Computed values

Calculations on the reaction Si3H8(g) → Si2H5* + SiH3* (dissociative adsorption) at the two atoms of one dimer (bare Si and bare Si) on (2×1)-reconstructed Si(001) slab with the remaining surface sites capped by Cl atoms (simulation box cross-sectional area: 2.36 nm2) with HSE06-D3(BJ)//r²SCAN+rVV10 (remark: not checked against measurements) yield an energy change on reactant adsorption (adsorbed minus separated) of -0.95 eV and a reaction energy relative to the separated reactants of -2.98 eV. Calculations on the reaction N-H* + SiH3(NiPr2) → N-SiH3* + HNiPr2 (first ligand exchange) on α-cristobalite SiO2(101) functionalized with 4.9 NH2 groups per square nanometer (simulation box cross-sectional area: 1.63 nm2) with HSE06-D3(BJ)//r²SCAN+rVV10 (remark: not checked against measurements; the surface is metastable, as it has a lower form) yield an energy change on reactant adsorption (adsorbed minus separated) of -0.69 eV, an E(separated products) − E(separated reactants) of -0.41 eV, an energy change on going from infinitely separated reactants to surface-bound products, before any desorb of -0.67 eV and a gaseous product desorption energy of 0.26 eV.